Computed values

Formula & System & Functional & Remark & Band position (harmonic approximation) [cm-1] & Harmonic vibrational frequency upon H-to-D isotopic substitution [cm-1] \\
\hline
α-cristobalite SiO2(101) with 4.9 single silanols per nm² & band of the wag of CH2 bonded to C and Mo (mixed with the rock of CH3 bonded to C; one mode per cell) at the reacting site after the step O-MoCl4* + BEt3 → O-MoEtCl3* + BEt2Cl (earlier: MoCl5 binds at O-H and loses Cl as HCl), 1.6 nm² cell & r2SCAN+rVV10 & such values missed their lab check in r2SCAN+rVV10; the product may have lower forms & 1150 & 931 \\